First-principles data

crystal; case; theory; remark; result
clean (110) surface of GaAs; neutral O atom on As's site, surface cell area 1.35 nm²; r2SCAN+rVV10; "this method missed its lab check; includes a rearrangement of the surface"; "segregation energy from the 6th layer to the outermost layer, negative when segregation is favoured -1.15 eV; E(layer 3) − E(layer 6) -0.01 eV; ΔE_seg (L6 → L4), <0 favourable -0.11 eV"
In-Ga-Zn oxide (amorphous, 1:3:2 metal atomic ratio); Zn atom (bonded to 4 O at 1.93 to 2.00 Å), defect-free quenched configuration #6; LAK on r2SCAN geometries; "such values missed their lab check; a learned potential made the glass"; ⁶⁷Zn quadrupolar coupling constant C_Q 22.3 MHz
hexagonal gallium mononitride; Be_Ga-S_N pair, charge 0, Cs symmetry, local vibrational mode: the 3rd highest of 5, mostly of atoms other than the defect's Be, in a phonon gap; HSE06 at r2SCAN's lattice; its lab check passed, but had no case like this; harmonic vibrational frequency 403 1/cm
bare amorphous Al2O3; one impact of a neutral 50 eV Ar atom, incident along the normal, aimed at a point 0.1 Å from the highest Al atom, on a line that passes 0.10 Å from Al 0.5 Å below the top and 1.69 Å from O at the top, slab at 0 K, depths below the host's highest atom, negative above it; r2SCAN molecular dynamics; "one trajectory, not a mean; a learned potential made the glass"; "total kinetic energy of the slab atoms after 39.1 fs 26.83 eV; total kinetic energy of the slab atoms after 65.2 fs 22.81 eV; total kinetic energy of the slab atoms after 89.1 fs 20.02 eV; total kinetic energy of the slab atoms after 113.2 fs 16.81 eV; total kinetic energy of the slab atoms after 136.3 fs 16.55 eV; total kinetic energy of the slab atoms after 177.3 fs 14.97 eV"